DFT results

We ran r2SCAN ΔSCF on r2SCAN+rVV10 geometries on a surface Ir atom (bonded to 9 Ir, and to N of the adsorbate; 1.2 Å below the adsorbate-free surface's top heavy atom) beside intact adsorbed N2H4 on 0.25 ML O(fcc)/Ir(111)-(2×2) (coverage 0.98 per nm²) and found that its EB(Ir 4f7/2) (EF = 0, calibrated to one experimental line) is 60.55 eV, its ΔEB(Ir 4f7/2) relative to the substrate line is -0.26 eV, its Ir 4f7/2 CLS in the initial-state approximation, relative to the substrate peak is -0.40 eV and its final-state contribution to the Ir 4f7/2 core-level shift relative to the substrate peak is 0.14 eV.